Simulation summary

CdKRbO2 (I4mm, tetragonal) by SOGGA (remark: doubtful: it includes the strain energy of another functional's geometry) -> heat of formation -1.05 eV/atom
Sb6S2Se2Te5 (C2/m, monoclinic) by rVV10 -> heat of formation -0.19 eV/atom
V3Se (Pm-3n, cubic) by r2SCAN -> heat of formation -0.30 eV/atom
Cu3Pd3Pt (R-3, rhombohedral) by r2SCAN+D3(BJ) (remark: doubtful: it includes the strain energy of another functional's geometry) -> heat of formation -0.09 eV/atom
Ga2Ti6As (P-62m, hexagonal) by PBEsol -> heat of formation -0.60 eV/atom
NiRh2Ge (Fm-3m, cubic) by MACE-MPA-0 (machine-learned potential) -> heat of formation -0.32 eV/atom
W3NbC4 (Fmm2, orthorhombic) by BEEF-vdW (remark: doubtful: it includes the strain energy of another functional's geometry) -> heat of formation -0.17 eV/atom
Co5Te6 (R-3, rhombohedral) by PBEsol -> heat of formation -0.17 eV/atom
As3Se2SCl3 (R3, rhombohedral) by HSE06+D3(BJ) -> heat of formation -0.39 eV/atom
CoRhMnGe (F-43m, cubic) by PBEsol -> heat of formation -0.31 eV/atom
Hf3Ge2 (P4/mbm, tetragonal) by r2SCAN+SOC (remark: doubtful: it includes the strain energy of another functional's geometry) -> heat of formation -0.76 eV/atom
GaZnIr (P-62m, hexagonal) by HSE06 (remark: doubtful: it includes the strain energy of another functional's geometry) -> heat of formation -0.40 eV/atom